Calculated properties

HSE run on hexagonal Al1 Ir1 Ta1 (P-62m, no. 189) (remark: doubtful: it includes the strain energy of another functional's geometry) finished: ΔE_f = -0.81 eV/atom
rSCAN run on tetragonal Ge5 Si1 (I-4m2, no. 119), biaxial ε_∥ = -0.8%, (001) plane finished: elastic strain energy = 1.201 meV atom⁻¹, average in-plane normal stress (+ tensile, − compressive) = -1.240 GPa
GGA-PBEsol run on orthorhombic Cu1 Ru1 Zr4 (Cmmm, no. 65) (remark: without LO-TO splitting) finished: maximum zone-center phonon frequency (no LO-TO splitting) = 227 cm^-1
DD-RSH-CAM run on tetragonal K2 Na2 S1 Se1 (P4mm, no. 99) finished: calculated direct gap E_g,dir = 3.376 eV
HSE run on orthorhombic Cd5 Te7 Zn2 (Imm2, no. 44) finished: calculated band gap = 1.76 eV
rVV10 run on trigonal Pb2 S3 Se3 Ti1 (P3m1, no. 156), cell parameters taken from Sn2TiS3Se3 finished: density of states N(E) averaged over approximately E_F ± 0.2 eV = 0.451 states/eV per atom
r2SCAN+rVV10 run on trigonal O9 Sn1 Sr3 Ti2 (P-3m1, no. 164), -1.2% [11-20] uniaxial strain finished: elastic strain energy = 1.582 meV atom⁻¹, σ_uniaxial (tensile > 0) = -3.438 GPa
rVV10 run on trigonal elemental sulfur (P3221, no. 154), -0.75% [0001] uniaxial strain (remark: doubtful: it relaxed to a cell whose proportions differ from the given one's by over 8%) finished: calculated band gap = 1.84 eV [observed: unstrained S (Fddd): band gap 2.65 eV (direct)]
r²SCAN run on trigonal Mo1 P2 V1 (P-3m1, no. 164) finished: phonon contribution to the basal-plane electrical resistivity at 300 K = 30.13 μΩ cm, phonon-induced electrical resistivity in the c direction at 300 K = 14.27 μΩ cm, electron-phonon coupling constant λ = 0.305, electron MFP at 300 K = 7.110 nm
vdW-DF2 run on BaZnCu (P-6m2) finished: ΔE_f = -0.38 eV/atom
MACE-MPA-0 (machine-learned potential) run on Ta2Si (P-3m1), -2% biaxial strain in the (10-10) plane (remark: without LO-TO splitting) finished: maximum zone-center phonon frequency (no LO-TO splitting) = 389 cm^-1
HSE run on cubic Au4 Cu1 In7 (P-43m, no. 215) finished: lowest zone-center optical phonon frequency (negative if imaginary) = 38.77 cm^-1
r²SCAN run on cubic F6 Fe1 La1 (Fm-3m, no. 225) finished: ΔE_f = -3.46 eV/atom
GGA-PBEsol run on trigonal As2 B2 Ga1 N1 (P3m1, no. 156) finished: unit-cell parameter a = 3.317 Å, lattice constant c = 8.187 Å, ρ = 5.433 g/cm^3, ⟨d_NN⟩ = 1.879 Å, average distance between each B atom and its closest neighbour = 1.800 Å
HSE run on tetragonal Ag1 Ga1 Hg2 Te4 (I-42m, no. 121) finished: ΔE_f = -0.34 eV/atom
N12 run on tetragonal Fe1 Pd1 Pt2 (P4/mmm, no. 123), +1.5% [110] uniaxial strain finished: density of states N(E) averaged over approximately E_F ± 0.2 eV = 1.149 states/eV per atom, avg. Fermi velocity v_F = 2.688 10⁵ m/s, maximum local spin moment = 3.036 Bohr magnetons, elastic strain energy = 2.269 meV atom⁻¹, σ_uniaxial (tensile > 0) = 3.324 GPa
HSE run on hexagonal Ca2 Ge1 Si1 Zn2 (P-6m2, no. 187) finished: calculated band gap = 0.00 eV
OFR2 run on rhombohedral Al1 In2 N4 Sc1 (R-3m, no. 166), biaxial ε_∥ = +3.6%, (0001) plane finished: elastic strain energy = 38.38 meV atom⁻¹, average in-plane normal stress (+ tensile, − compressive) = 14.52 GPa
r²SCAN run on hexagonal Bi1 In1 O2 (P63/mmc, no. 194), biaxial ε_∥ = -3.6%, (11-20) plane (remark: doubtful) finished: elastic strain energy = 29.72 meV atom⁻¹
MACE-MPA-0 (machine-learned potential) run on epsilon1-tricopper germanide (Pmmn, no. 59), -1.5% axial strain along [001] at fixed cross-section (remark: without LO-TO splitting) finished: maximum zone-center phonon frequency (no LO-TO splitting) = 217 cm^-1
r2SCAN+D3(BJ) run on rhombohedral Al4 Ga1 N5 (R3m, no. 160) finished: average volume per atom = 10.5 A^3/atom
WC run on trigonal Hg1 Mg2 S4 Zn1 (P3m1, no. 156) finished: calculated band gap = 1.11 eV
HSE run on Ba2YLuO5 (P1) finished: average volume per atom = 18.2 A^3/atom
GGA-PBEsol run on tetragonal Mo5 V3 (P4/mmm, no. 123), under 12 GPa (remark: doubtful: the average over energy may be far from the value at the Fermi level itself, and can even change the other way) finished: density of states N(E) averaged over approximately E_F ± 0.2 eV = 0.537 states/eV per atom